Computed values

We ran PW91 on PbCaF₄ [No. 166] and found that its mean electron effective mass is 0.59 m_e. We ran r²SCAN on Cd4Se2STe [Pmm2] (+1.5% uniaxial strain along [100]) and found that its longest distance from Se to its first shell of neighbours is 2.675 Å and its mean transverse strain is -0.546 %. When CaSnO3 (perovskite, Pnma) is measured, the optical gap is 4.44 eV. When cubic perovskite calcium metastannate [No. 221] is calculated with GGA-PBE, the calculated band gap is 1.4 eV. When Ti₄W₃IrSi₈ [No. 6] (under 8 GPa) is calculated with GGA-PBEsol, the density of states within about 0.4 eV of the Fermi level is 0.601 states/eV per atom. When LaBiFe₂O₆ [No. 155] is calculated with DFT-LDA (remark: doubtful: it includes the strain energy of another functional's geometry), the formation energy is -2.2 eV/atom. We ran r2SCAN+D3(BJ) on ZrBr4 [P2/c] (+3% biaxial strain in the (001) plane) and found that its longest distance from Br to its first shell of neighbours is 2.835 Å and its strain normal to the (001) plane is -1.269 %. We ran GGA-PBEsol on Pt₄Ni₂Ge₃ [No. 38] (under uniaxial strain of -0.5% in the [001] direction) and found that its volume is 14 Å³/atom. When MnFeGe₂ [No. 4] (under uniaxial strain of -0.8% in the [100] direction) is calculated with PET-OMat-S (machine-learned potential), the volume is 13 Å³/atom. When BaPd2Bi2 [P4/mmm] is calculated with revPBE, the density of states within about 0.2 eV of the Fermi level is 0.486 states/eV per atom. We ran GGA-PBE on Hf₃TiW₈ [No. 160] (under uniaxial strain of +1.6% in the [0001] direction) and found that its volume is 18 Å³/atom. When NbTi₅O₁₂ [No. 12] (biaxially strained by -2.4% in the (001) plane, cell otherwise fixed) is calculated with GGA-PBEsol, the mean distance to the nearest neighbour is 1.920 Å, the shortest distance from O to its first shell of neighbours is 1.894 Å and the longest distance from O to its first shell of neighbours is 1.978 Å. We ran GGA-PBEsol on GaY₃N₄ [No. 156] and found that its density is 5.095 g/cm³, its mean distance to the nearest neighbour is 2.146 Å, its lattice constant a is 3.764 Å, its lattice constant c is 10.42 Å and its mean distance from the Y site to its 4 nearest neighbours is 2.236 Å.